Computed values

Compound; Symmetry; Case; Functional; Remark; Result
monoclinic Pb3STeSe; C2/m, #12; -; GGA-PBEsol; -; "average distance from Te to its 6 nearest neighbors 3.163 Å; average distance from Se to its 6 nearest neighbors 3.088 Å"
trigonal HfCuZn; P31m, #157; Mg incorporated on the Zn sublattice, 1-in-9 replacement; GGA-PBEsol; -; density of states N(E) averaged over approximately EF ± 0.4 eV 0.633 states/eV per atom
AlB2-type ZrB2; -; -; PBEsol+U; -; density of states N(E) averaged over approximately EF ± 0.4 eV 0.102 states/eV per atom
monoclinic Al7PAs6; Cm, #8; -; HSE; -; "theoretical largest gap near EF 2.111 eV; theoretical energy of the lowest unoccupied state relative to the highest occupied state 2.111 eV"
monoclinic Al6N3P2As; Pm, #6; Te incorporated on the As sublattice, 1-in-4 replacement; HSE; doubtful: it includes the strain energy of another functional's geometry; substitutional energy 1.52 eV
TiGeTe4; -; neutral Ti vacancy in a sheet, calculated in a cell of 36 atoms; r²SCAN; -; workfunction 4.80 eV
rhombohedral Cr2AlC; R3m, #160; Ti incorporated on the Cr sublattice (site 2 of 2), 1-in-14 replacement; vdW-DF-cx; doubtful: it includes the strain energy of another functional's geometry; substitutional energy -1.10 eV
monoclinic InGa3Al2N6; C2, #5; (100) facet, 4.8 Å thick film; GGA-PBEsol; -; theoretical bandgap 1.25 eV
rhombohedral Y5CN4; R-3m, #166; -; GGA-PBEsol; -; enthalpy of formation -1.46 eV per atom
cubic Pd7Te; Fm-3m, #225; neutral Te vacancy, 32-atom cell, Te-rich growth conditions; GGA-PBEsol; -; E_f 2.29 eV
Ba2CdAsBi; Cmc21; -; r2SCAN+D3(BJ)-ATM+SOC; doubtful: it includes the strain energy of another functional's geometry; enthalpy of formation -1.05 eV per atom
orthorhombic Li2MnBr2Cl2; Pmm2, #25; -; MACE-MPA-0 (machine-learned potential); -; "G_Hill 10.91 GPa; Young's modulus (Voigt–Reuss–Hill average) 27.98 GPa; VRH Poisson's ratio 0.282; longitudinal sound velocity vl (polycrystalline) 3.391 km s⁻¹; speed of sound (shear waves, polycrystal) 1.869 km s⁻¹; Debye temperature (elastic) 218.9 K"